Simulation summary

amorphous SiO2 bearing 4.1 fluorine atoms per square nanometer, C atom (bonded to 3 H and C; one of 3 alike) of intact adsorbed (3-aminopropyl)triethoxysilane, adsorbed at an areal density of 0.69/nm²; HSE06 ΔSCF on r²SCAN+rVV10 geometries (remark: not checked against measurements; one small patch, and a learned potential made the glass; the surface is metastable, as it has a lower form); core-level C 1s binding-energy shift (relative to C bonded to 3 H and C in gaseous APTES) 0.64 eV
bare amorphous Al2O3, C atom (bonded to 2 O and C) of intact adsorbed acetic acid, coverage 0.90 per nm²; HSE06 ΔSCF on r²SCAN+rVV10 geometries (remark: not checked against measurements; one small patch, and a learned potential made the glass; at best metastable, as a reacted form is lower; less sure, as electrons probably drifted into a level that the hole pulls down); core-level C 1s binding-energy shift (relative to C bonded to 2 O and C in gaseous AcOH) 0.72 eV